Simulation summary

We ran DD-r²SCAN on Cu on Sn's site in rutile SnO2 [P42/mnm] (in its lowest form at each charge) (remark: the spin is unsure; not checked against measurements) and found that its V_rel (q = 0) is -4.2 Å³.
When the gas-phase dissociative electron attachment e⁻ + As(iPr)Cl2 → As(iPr)Cl⁻ + Cl is calculated with r²SCAN-D4//ωB97X-D3(BJ) (remark: not checked against measurements), the 0 K thermochemical threshold energy is 2.11 eV.
When the reaction P(SiH3)3(g) + Cl* → P(SiH3)2* + SiH3Cl(g) (exchange with a surface group; the two bonds swap partners) at a surface Si atom on Cl-covered Si(111) (1.15 nm² cell) is calculated with r²SCAN+rVV10 (remark: not checked against measurements), the energy barrier relative to the adsorbed reactants is 3.02 eV, the relative energy of the TS (separated reactants = 0) is 2.69 eV, the reverse energy barrier from the product state before desorption is 2.36 eV and the maximum rise in energy from any state to a later one on the full reaction and desorption profile is 3.02 eV.
When the reaction Ga(CH3)* + F* + Al(CH3)3(g) → Ga(CH3)2* + AlF(CH3)2(g) at a top Ga atom (originally bonded to 5 F) on GaF3 in amorphous form (1.39 nm² surface cell) is calculated with HSE06-D3(BJ)//r²SCAN+rVV10 (remark: not checked against measurements; a state may be metastable; one site of one small amorphous model), the ΔE_rxn for the ligand-uptake step is -0.28 eV.